[DFT-r2SCAN] Zr9Ta4Pt (P63/mmc): average Bader volume of Zr = 19.6 Å^3, average Bader volume of Ta = 24.7 Å^3, average Bader volume of Pt = 29.4 Å^3